Calculated properties

According to DFT (r2SCAN), an In atom (bonded to 6 O; 2.29 Å from the defect) at an O vacancy (charge +2; the missing O was bonded to 1 In, 1 Ga and 2 Zn; nearest metals Zn at 1.6 Å, In at 2.3 Å, Zn at 2.3 Å, Ga at 2.7 Å and In at 3.4 Å) in amorphous InGaZnO4 cooled from the melt at 270 K/ps (remark: such values missed their lab check, which had only other elements; a learned potential made the glass) has a ¹¹⁵In quadrupolar coupling constant C_Q of -83 MHz and a quadrupolar asymmetry of 0.77.